Crystal & Space group & System & Method & Atomic volume [Å³ per atom] \\
\hline
MgLa2 & I4/mmm & at 6 GPa & DFT-PBEsol & 26.7 \\
tetragonal ordered Hf$_{0.2}$Zr$_{0.8}$N & I4/mmm, tetragonal & +1.5% biaxial strain in the (110) plane & PET-OMat-S (machine-learned potential) & 12.3 \\
Sn2ZrSe4Te2 & P-3m1 & - & r2SCAN+D3(BJ) & 28.1 \\
rhombohedral Be$_2$HgZn$_2$Se$_5$ (beryllium mercury zinc selenide) & R3m, rhombohedral & -0.75% uniaxial strain along [11-20] & PET-OMat-S (machine-learned potential) & 22.3 \\